DFT results

r²SCAN run on orthorhombic AlIrO4 (Cmmm) finished: net magnetization = 0.00 μ_B/atom
r²SCAN run on triclinic TlSr2ScV2O10 (P-1) finished: net magnetization = 0.00 μ_B/atom
r²SCAN run on cubic Ca6MgCu22 (Fm-3m) finished: net magnetization = 0.00 μ_B/atom
r²SCAN run on monoclinic TlBa2W2ReO12 (C2/c) finished: net magnetization = 0.00 μ_B/atom
r2SCAN+U run on monoclinic CoFe7Si4O16 (Pc) finished: net magnetization = 0.00 μ_B/atom
r2SCAN+U+rVV10 run on tetragonal Sr2CuO2I2 (I4/mmm) finished: net magnetization = 0.00 μ_B/atom
r²SCAN run on Ti7Nb2Si2C8 (P-3m1) finished: net magnetization = 0.00 μ_B/atom
r²SCAN run on Hf3Os2Au2 (I4/mmm) finished: net magnetization = 0.00 μ_B/atom
r²SCAN run on triclinic Bi16HgZr15O56 (P1) finished: net magnetization = 0.00 μ_B/atom
HSE06+D3 run on PbO (P4/n) finished: net magnetization = 0.00 μ_B/atom
r²SCAN run on monoclinic Ag2In8Sb4As3Te3 (C2) finished: net magnetization = 0.00 μ_B/atom
r2SCAN+U run on orthorhombic Mn2GeO4 (Pbam) finished: net magnetization = 0.00 μ_B/atom